Within rev-vdW-DF2, a sheet of α-GeSe (space group Pnma) (2 layers) is found to have a mean distance to the nearest neighbour of 2.553 Å, a height between the outermost atoms of 8.121 Å and a mean spacing of the layers of 5.548 Å.
Within rev-vdW-DF2, a freestanding sheet of lead selenide (space group Cmcm) (2 layers thick) is found to have a mean distance to the nearest neighbour of 2.827 Å, a height between the outermost atoms of 8.852 Å and a mean spacing of the layers of 6.008 Å.
magnesium plumbide(110) surface (space group Fm3̄m) (t_film = 4.9 Å) was studied in DFT (PBE), where its mean distance to the nearest neighbour equals 2.987 Å, its distance between the film's outermost nuclei equals 2.929 Å and its shortest distance between two atoms equals 2.987 Å.
Within DFT (PBE), C6 Nb1 Ta5(010) surface (space group C2/m) (t_film = 4.8 Å) is found to have a mean distance to the nearest neighbour of 2.182 Å, a distance between the film's outermost nuclei of 3.195 Å and a shortest distance between two atoms of 2.123 Å.
Within PBE+D3(BJ), a freestanding sheet of Mo1 Re1 S2 Se2 (space group Cm) (thickness 1 layer) is found to have a mean distance to the nearest neighbour of 2.431 Å, a height between the outermost atoms of 3.451 Å, a lattice constant a of 3.149 Å and a lattice constant b of 5.578 Å.
A film, in (0001) orientation, of scandium oxide (around 7 angstroms thick, outermost oxygen swapped out for selenium) was studied in DFT (PBEsol), where its mean distance to the nearest neighbour equals 2.397 Å, its height between the outermost atoms equals 6.625 Å and its distance from a replaced site to the nearest atom of the rest of the film equals 2.609 Å.
A film, in (010) orientation, of Ru1 Si3 W2 Zr3 (thickness ≈ 12 Å, indexed as {10-10} in the underlying hexagonal cell, Pt substituted for the outermost Si) was studied in DFT (PBE), where its mean distance to the nearest neighbour equals 2.595 Å, its height between the outermost atoms equals 10.60 Å and its distance from a replaced site to the nearest atom of the rest of the film equals 2.647 Å.
Within DFT (PBE), Cd1 Mg1 O4 Zn2(010) surface (space group Cm) (t_film = 6.8 Å) is found to have a mean distance to the nearest neighbour of 1.959 Å, a distance between the film's outermost nuclei of 5.484 Å and a shortest distance between two atoms of 1.883 Å.